Calculations on calcium silicon nitride in P3<sub>1</sub>21, #152 with r2SCAN meta-GGA yield a net magnetic moment μ of 0.0 μ_B/atom. Calculations on KCrFeP2 in P4/nmm with r2SCAN meta-GGA yield a net magnetic moment μ of 0.0 μ_B/atom. With r2SCAN+U, we obtain for F<sub>12</sub>Fe<sub>2</sub>Li<sub>3</sub>Mn in I4<sub>1</sub>md, #109 a net magnetic moment μ of 0.0 μ_B/atom. With r2SCAN meta-GGA, we obtain for Ra<sub>5</sub>SeTe<sub>4</sub> in I4/m, #87 a net magnetic moment μ of 0.0 μ_B/atom. Calculations on zinc-blende scandium phosphide with r2SCAN meta-GGA yield a net magnetic moment μ of 0.0 μ_B/atom. With r2SCAN meta-GGA, we obtain for CrSbO4 in Cmmm a net magnetic moment μ of 0.0 μ_B/atom. With r2SCAN+rVV10, we obtain for ZnSiP2 in P-4m2 a net magnetic moment μ of 0.0 μ_B/atom. Calculations on Ag3Sb in Pmmn with r2SCAN meta-GGA yield a net magnetic moment μ of 0.0 μ_B/atom. With r2SCAN+rVV10, we obtain for Tl2Ag2TiS4 in I-42m a net magnetic moment μ of 0.0 μ_B/atom. Calculations on Dy₃CoGaSe₇ in P6₃ with r2SCAN meta-GGA (remark: 4f moments left out) yield a net magnetic moment μ of 0.0 μ_B/atom. Calculations on MoHg2P2S2 in P-3m1 with r2SCAN+rVV10 yield a net magnetic moment μ of 0.0 μ_B/atom. With r2SCAN+rVV10, we obtain for Sb<sub>2</sub>Se<sub>2</sub>Te in Pm, #6 a net magnetic moment μ of 0.0 μ_B/atom.